DFT results

We ran SevenNet-0 (machine-learned potential) on ScW₂Al₄ (I4/mmm, no. 139) and found that its K0 is 145 GPa.

When MoNi (P4/mmm, no. 123) is calculated with HSE06, the K0 is 263 GPa.

We ran PBEsol on Fe₅Ge (P3̄m1, no. 164) and found that its K0 is 208 GPa.

We ran PBEsol on NaBSiS4 (I-4) and found that its K0 is 44 GPa.

We ran PBEsol on Cs2LiAg3Cl4I2 (P1) and found that its K0 is 10 GPa.

When Hf2PbGeO8 (Cmm2) is calculated with PBEsol, the K0 is 197 GPa.

We ran PET-OMAD-S (machine-learned potential) on Mg₄ZnSn (P4/mmm, no. 123) and found that its K0 is 42 GPa.

When B3NP2 (Imm2) is calculated with PET-OMAD-S (machine-learned potential), the K0 is 202 GPa.

When Au₂SiS₃ (Cmc2₁, no. 36) is calculated with PBEsol, the K0 is 15 GPa.

We ran PBEsol on ScCu2Ga (P4/mmm) and found that its K0 is 106 GPa.

When PbSn₂ZnSe₄ (Cm, no. 8) is calculated with PBEsol, the K0 is 32 GPa.

When V4AlZn5 (P1) is calculated with r2SCAN, the K0 is 137 GPa.

When NbVRh₄Sn₂ (Cmmm, no. 65) is calculated with PBEsol (remark: not the ground state), the K0 is 215 GPa.

We ran PBEsol on NbW₄VC₆ (P6̄m2, no. 187) and found that its K0 is 364 GPa.

We ran r²SCAN+rVV10 on MoV₂S₄Se₂ (P3̄m1, no. 164) (remark: doubtful) and found that its K0 is 43 GPa.

When Nb2RuMo (C2/m) is calculated with PET-MAD-S 1.6 (machine-learned potential), the K0 is 178 GPa.